With PBEsol, we obtain for the FeSeO(0 1 0) surface (P2_1/c) (10.3 Å thick film) a net magnetic moment μ of 0.74 μB per atom.
With HSE06, we obtain for In3Zn4Sr2Ge (C222) a DOS near EF (about ±0.4 eV) of 0.315 states/eV per atom.
With HSE06, we obtain for Ga4Ca (Fmmm) a calculated band gap Eg of 0.00 eV.
Calculations on Al_{Ge} in In2Ag2GeSe6 (Cc) (sublattice concentration 1/4) with LDA (remark: doubtful: it includes the strain energy of another functional's geometry) yield a substitution energy of -0.94 eV.
With PBEsol, we obtain for NbLiTe2 (P6_3/mmc) a lattice parameter a of 3.724 Å and a unit-cell edge length c of 14.67 Å.
Calculations on Bi_{Sn} in SnAuZr6 (Pm-3) (sublattice concentration 1/4) with optB88-vdW yield a DOS near EF (about ±0.4 eV) of 0.894 states/eV per atom.
Calculations on Ga3Nb2Hf (P2/m) with r2SCAN yield an average volume per atom of 16.9 Å3/atom.
With PBEsol, we obtain for neutral V_{B} (site 3 of 8) in NiCo7B8 (Pm) (supercell of 32 atoms) (remark: doubtful: the average over energy may be far from the value at the Fermi level itself, and can even change the other way) a DOS near EF (about ±0.4 eV) of 0.586 states/eV per atom.